First-principles data

According to MS0, the point defect Te_S in Mg3SSe2 (space group Cc) (1 out of 6) (remark: doubtful: it includes the strain energy of another functional's geometry) has a ΔE_sub of 1.50 eV.
According to SOGGA, Ta2Te2Se (space group Pm) (remark: doubtful: it includes the strain energy of another functional's geometry) has a formation enthalpy of -0.43 eV atom⁻¹.